{"formula": "Au1 P1 Sr1(11-20) slab", "sg": "P-6m2, #187", "case": "8.6 Å slab", "xc": "DFT (PBEsol)", "conduction band minimum below the vacuum level [eV]": 3.2}
{"formula": "Mg2Pb3S3Se2", "sg": "R3m", "case": "(11-20) surface, 6.0 Å film", "xc": "AM05", "conduction band minimum below the vacuum level [eV]": 4.0}
{"formula": "SrTiO3", "sg": "R-3", "case": "(10-11) surface, 17.8 Å film", "xc": "MS0", "conduction band minimum below the vacuum level [eV]": 0.8, "measured": "SrTiO3 (Pm-3m): electron affinity 3.9 eV"}
{"formula": "Ba5SSe4", "sg": "Immm", "case": "(100) surface, 9.2 Å film", "xc": "hybrid DFT (HSE06)", "conduction band minimum below the vacuum level [eV]": 1.6}
{"formula": "Cd1 Pb4 S3 Se2(11-20) slab", "sg": "R3m, #160", "case": "6.2 Å slab", "xc": "DFT (LDA)", "remark": "doubtful: the cell's symmetry or starting geometry may have kept it from a lower structure", "conduction band minimum below the vacuum level [eV]": 4.3}
{"formula": "Mg2 O3 Zn1(1 0 0) slab", "sg": "Cmc21, #36", "case": "9.8 Å slab", "xc": "DFT (LDA)", "conduction band minimum below the vacuum level [eV]": 3.0}
{"formula": "Br1 Ca2 H3(11-20) slab", "sg": "P-3m1, #164", "case": "11.6 Å slab", "xc": "DFT (r2SCAN)", "conduction band minimum below the vacuum level [eV]": 1.0}
{"formula": "Mo1 O2(3 1 1) slab", "sg": "Fm-3m, #225", "case": "8.9 Å slab", "xc": "r²SCAN+D3(BJ)-ATM", "conduction band minimum below the vacuum level [eV]": 4.1}
{"formula": "Ga3 In1 N2 Sb2(11-20) slab", "sg": "R3m, #160", "case": "5.7 Å slab", "xc": "DFT (r2SCAN)", "conduction band minimum below the vacuum level [eV]": 4.6}
{"formula": "B1 In1 P2(11-20) slab", "sg": "R3m, #160", "case": "7.3 Å slab", "xc": "DFT (r2SCAN)", "conduction band minimum below the vacuum level [eV]": 4.2}
{"formula": "Au2 Se4 Si1 Sr1(0 1 0) slab", "sg": "I222, #23", "case": "19.3 Å slab", "xc": "WC", "conduction band minimum below the vacuum level [eV]": 4.0}
{"formula": "Al1 B3 N4(11-20) slab", "sg": "R3m, #160", "case": "4.0 Å slab", "xc": "WC", "conduction band minimum below the vacuum level [eV]": 4.7}
{"formula": "Mg2CdHgSe4", "sg": "Cm", "case": "(010) surface, 8.6 Å film", "xc": "hybrid DFT (HSE06)", "conduction band minimum below the vacuum level [eV]": 3.9}
{"formula": "Ga1 In1 Te3(1 0 0) slab", "sg": "C2, #5", "case": "6.4 Å slab", "xc": "MS1", "conduction band minimum below the vacuum level [eV]": 4.7}
{"formula": "Cd1 Ge1 K2 Se4", "case": "(100) film, slab thickness of about 8 Å, surface indexed in the ordered cell", "xc": "DFT (LDA)", "conduction band minimum below the vacuum level [eV]": 4.2}
{"formula": "Ge2PtS2Te2", "case": "neutral Ge-on-Pt antisite in a sheet, 35-atom cell", "xc": "DFT (PBEsol)", "conduction band minimum below the vacuum level [eV]": 5.1}
{"formula": "Ag1 Al1 Hg2 Se4(1 0 0) slab", "sg": "I-42m, #121", "case": "12.0 Å slab", "xc": "hybrid DFT (HSE06)", "conduction band minimum below the vacuum level [eV]": 4.8}
{"formula": "Ga3 In1 S1 Se3", "case": "neutral sulfur vacancy defect (VS) in a sheet, 48-atom supercell", "xc": "DFT (r2SCAN)", "remark": "doubtful", "conduction band minimum below the vacuum level [eV]": 4.5}
{"formula": "Ac1 Cs1 S2(11-20) slab", "sg": "R-3m, #166", "case": "11.1 Å slab", "xc": "HLE17", "conduction band minimum below the vacuum level [eV]": 1.8}
{"formula": "La2 Ni2 O5(1 1 0) slab", "sg": "P42/m, #84", "case": "9.3 Å slab", "xc": "DFT (r2SCAN)", "conduction band minimum below the vacuum level [eV]": 1.7}
{"formula": "O3 P1 Tl1(0 0 1) slab", "sg": "P21/c, #14", "case": "6.0 Å slab", "xc": "N12", "conduction band minimum below the vacuum level [eV]": 2.3}
{"formula": "PdCrO4", "sg": "I41md", "case": "(110) surface, 6.7 Å film", "xc": "r²SCAN+rVV10", "conduction band minimum below the vacuum level [eV]": 6.5}
{"formula": "Cl6 Ge1 Sc1 Tl1(11-20) slab", "sg": "P312, #149", "case": "13.4 Å slab", "xc": "DFT (PBEsol)", "conduction band minimum below the vacuum level [eV]": 3.6}
{"formula": "Cu2ZrS3", "sg": "P21/m", "case": "sheet, 2 layers", "xc": "DFT (LDA)", "remark": "doubtful: the cells may differ in a second way, such as a distortion that only some of them made, so their differences needn't come from the stated change", "conduction band minimum below the vacuum level [eV]": 4.8}